DFT results

Task: estimate the r²SCAN+U result for orthorhombic Sr2FeGe2O7 [P21212, no. 18].
Answer: electron band mass 0.45 m_e

Q: What does r²SCAN give for Na3Sc3ZrSe8 [R-3m]?
A: The n(Sc 3d) per atom summed over filled states is 1.6, the n(Zr 4d) per atom summed over filled states is 2.6, the n(Se 4p) per atom summed over filled states is 4.8 and the mean energy of the filled selenium 4p states measured from the valence band edge is -2.16 eV.

Q: What does r²SCAN+rVV10 give for orthorhombic Hg(NH2)Cl [Pmma, no. 51]?
A: The nearest-neighbour bond length d(N–H) is 1.03 Å, the nearest-neighbour bond length d(Hg–N) is 2.08 Å and the nearest-neighbour bond length d(H–Cl) is 2.29 Å.

Q: What does r²SCAN+rVV10 give for monoclinic Bi2InS4Cl [C2/m, no. 12]?
A: The Bi-site V_zz is -19.9 ×10²¹ V/m², the Bi quadrupolar asymmetry parameter η_Q is 0.88, the modulus of the bismuth nuclear quadrupole coupling e²Qq/h is 203 MHz, the maximum bismuth nuclear quadrupole resonance (NQR) frequency is 31.6 MHz, the In-site V_zz is -4.86 ×10²¹ V/m² and the In quadrupolar asymmetry parameter η_Q is 0.71.